DFT results

Crystal; Space group; Case; Theory; Remark; Calculated E_gap [eV]; experiment
V4WIr5(101) slab; P4/mmm; 10.8 Å thick layer; r2SCAN meta-GGA; -; 0.00; -
Al4PSb3; Cm; -; HSE06 hybrid DFT; -; 0.92; -
MgLaZn2In; F222; -; SOGGA; -; 0.00; -
Sc2SiSe(11-20) slab; R-3m; 7.6 Å thick layer; HSE06 hybrid DFT; -; 0.00; -
ZrTi3Ta6Si8; P1; -; HSE12s; -; 0.00; -
LaPt2SnP(110) slab; P4/nmm; 6.7 Å thick layer; HSE06 hybrid DFT; -; 0.00; -
ZnCd3Ta2N6; C2/m; -; HSE06 hybrid DFT; -; 1.99; -
MnCoSn4; -; film, in (100) orientation,, approx. thickness 10 Å, In instead of the outermost Sn; HSE06 hybrid DFT; -; 0.00; -
MnSbO4; P2/c; -; HISS; doubtful; 3.24; -
In3GaSe4; Pm-3m; -; HSE06 hybrid DFT; -; 0.00; -
CsPtF6; R-3m; (11-20) surface, 8.0 Å film; DFT (PBEsol); -; 0.00; -
Zr2Pt2GaSb; I-42d; (110) surface, 8.8 Å film; DFT (PBEsol); -; 0.00; -
nine-layer rhombohedral BaRuO3; -; -; DFT-LDA; -; 0.00; -
CrB-type VB(100) slab; -; 6.0 Å thick layer; SCAN+rVV10; -; 0.00; bulk VB (Cmcm): band gap = 0 eV (metallic, no gap)
CaCo4Sn6(001) slab; I-42m; 9.3 Å thick layer; HSE06 hybrid DFT; -; 0.00; -
Hf4ZrC2N3; C2/m; -; HSE12; -; 0.00; -
TlAsSe3(100) slab; P2_1; 19.1 Å thick layer; DFT-LDA; -; 0.78; -
La3Zn2Al; -; (110) film, about 13 Å thick, with Ga for the outermost Al; HSE06 hybrid DFT; -; 0.00; -
Rb2PdH4(100) slab; P4_2/mnm; 14.5 Å thick layer; AM05; -; 3.07; -
PbRu2O6(11-20) slab; P-31m; 10.5 Å thick layer; HISS; -; 0.74; -
Ti6Sn2O(0001) slab; P-3m1; 18.9 Å thick layer; DFT (PBEsol); -; 0.00; -
Sc6AlGaO2; Fmmm; -; DFT (PBEsol); -; 0.00; -
V2RhC(11-20) slab; P6_3/mmc; 7.1 Å thick layer; r2SCAN meta-GGA; -; 0.00; -
SrYAgSTe2; Cmcm; (010) surface, 21.4 Å film; HISS; -; 2.00; -
Sr2ZnPAs; -; film, in (100) orientation,, ≈14-Å-thick layer with the outermost P substituted by Sb, indices in the ordered crystal's lattice basis; EV93; -; 0.00; -
InRhBr6; C2; -; PBEsol+DMFT; -; 1.99; -
Ge2Si3(110) slab; C2/c; 4.7 Å thick hydrogen-passivated film; HSEsol; -; 3.23; -
Pt3Li; R-3m; -; DFT (PBEsol); -; 0.00; -
Sc2PBi; P63/mmc; (11-20) surface, 5.7 Å film; DFT (PBEsol); -; 0.00; -
Ba2CrO3F; P4/nmm; -; HISS; -; 4.63; -
Ti6CuGa2(10-10) slab; P-62m; 12.6 Å thick layer; HSE06 hybrid DFT; -; 0.00; -
BaMgAu; -; film, in (101) orientation,, roughly 12 angstroms thick, using the ordered phase's crystallographic axes; BEEF-vdW; -; 0.00; -